First-principles data

w-BN, -1.2% axial strain in the [1$\bar{1}$00] direction by r2SCAN => mean strain normal to the load axis 0.113 %
ordered Mg$_{0.2}$Zn$_{0.8}$S$_{0.2}$Se$_{0.8}$ in I$\bar{4}$m2, +1% axial strain in the [001] direction by HSE06 => mean strain normal to the load axis -0.370 %
MgZn3O4 in P3m1, +2.25% uniaxial strain along [0001] by r2SCAN => mean strain normal to the load axis -0.742 %
ZnTa2O6 in P42/mnm, +3% uniaxial strain along [001] by r2SCAN => mean strain normal to the load axis -1.044 %
ordered Ga$_{0.25}$Al$_{0.75}$As$_{0.25}$Sb$_{0.75}$ in R3m, -3% axial strain in the [1$\bar{1}$00] direction by r2SCAN => mean strain normal to the load axis 0.743 %
ω-Ti, +1.5% axial strain in the [0001] direction by r2SCAN => mean strain normal to the load axis -0.265 %
Si$_5$C$_3$ in R3m, -2% axial strain in the [0001] direction by r2SCAN => mean strain normal to the load axis 0.639 %
Hf$_2$GeN$_4$ in I$\bar{4}$2d, -1.2% axial strain in the [001] direction by r2SCAN => mean strain normal to the load axis 0.277 %